First-principles data

According to PBE+U, Mn₂Se₃O₉ (P6₃/m) has an E_form of -1.48 eV atom⁻¹.
According to GGA-PBE, MoCrNi2 (P4/mmm) (remark: doubtful) has an E_form of 0.07 eV atom⁻¹.
At the GGA-PBEsol level, RbLaTiO₄ (I4mm) shows an E_form of -2.97 eV atom⁻¹.
According to PET-OMat-S (machine-learned potential), TiWRu₂N₂ (P4mm) has an E_form of 0.13 eV atom⁻¹.
At the PET-OMat-S (machine-learned potential) level, FeGa2Se4 (I-42m) shows an E_form of -0.44 eV atom⁻¹.
At the MS2 level, Pb₂TiSnO₆ (Amm2) (remark: doubtful: it includes the strain energy of another functional's geometry) shows an E_form of -2.02 eV atom⁻¹.
At the GGA-PBEsol level, FeCoNi2 (I-4m2) (remark: doubtful: it includes the strain energy of another functional's geometry) shows an E_form of -0.02 eV atom⁻¹.
According to GGA-PBE, HfTiWN₃ (P3m1) (remark: doubtful: it includes the strain energy of another functional's geometry) has an E_form of -1.06 eV atom⁻¹.
At the GGA-PBEsol level, half-Heusler YPtSb shows an E_form of -1.24 eV atom⁻¹.
At the GGA-PBEsol level, GdCr2Ge2 (I4/mmm) shows an E_form of -0.32 eV atom⁻¹.
At the revTPSS level, SnSi₃C₄ (P3m1) shows an E_form of 0.03 eV atom⁻¹.
According to r²SCAN+rVV10, PdWS₂Se₂ (P2/m) (remark: doubtful: it includes the strain energy of another functional's geometry) has an E_form of -0.33 eV atom⁻¹.